Simulation summary

Task: estimate the LDA result for ZnNbVO<sub>6</sub> [Cm].
Answer: hole effective mass (harmonic mean over directions) 1.674 m_0